With r2SCAN meta-GGA, we obtain for Re_Ce in fluorite CeO₂ (sublattice concentration 1/16) (remark: doubtful) a net spin moment of the cell of 3 μB and a largest spin moment on one atom of 0.381 μB. Calculations on neutral Ge_Co (site 3 of 5) in FeCo₁₄Ge in P4/mmm (supercell size: 32 atoms, reference: pure elements) with MS0 (remark: doubtful: it includes the strain energy of another functional's geometry) yield a defect formation energy of -0.20 eV. With HSEsol, we obtain for a (001) slab of CsAlSe₂ in C2/c (slab thickness = 22.2 Å) a computed smallest direct gap of 3.454 eV. With r2SCAN meta-GGA, we obtain for neutral Au_Zr in ZrAuGaSn in Pmmm (supercell size: 32 atoms, reference: pure elements) a defect formation energy of 2.68 eV. With HSE06 hybrid DFT, we obtain for Zr_Ti (site 1 of 2) in Ti₂NbMo₃N₆ in R3 (sublattice concentration 1/8) a density of states within about 0.4 eV of the Fermi level of 0.276 states/eV per atom. With GGA-PBEsol, we obtain for YbPt5 in P6/mmm (remark: doubtful: two programs disagree under PBEsol) a density of states within about 0.4 eV of the Fermi level of 0.634 states/eV per atom. Calculations on Cl_Br in bromargyrite (AgBr) (sublattice concentration 1/16) with r2SCAN+D3(BJ)-ATM yield a substitution energy of -0.15 eV. Calculations on neutral V_Zn (next to 3 S and 1 Se) in Zn₅S₂SeTe₂ in R3m (supercell size: 40 atoms, reference: pure elements) with PET-OMAD-S (machine-learned potential) yield a defect formation energy of 2.73 eV.